Calculated properties

With a mean-field microkinetic model on RPBE//rev-vdW-DF2 (worse than guessing on published processes), we obtain for thermal atomic layer deposition of copper on the Cu(111) surface using [Cu(iPr-amd)]2 followed by (CH3)3CNH2 (doses: 10 Pa for 2 s then 100 Pa for 10 s, with 5 s purges, iPr-amd: N,N'-diisopropylacetamidinate) (remark: this model missed its lab check; the precursor already loosens a ligand as it lands; the model has no sink for the precursor's carbon, so any that stays limits growth; no growth of Cu; that may be false, as this functional puts deposition too far uphill) a net Cu growth per cycle (100 °C) of 0.00 atoms/nm², a net Cu growth per cycle (200 °C) of 0.00 atoms/nm² and a net Cu growth per cycle (300 °C) of 0.00 atoms/nm².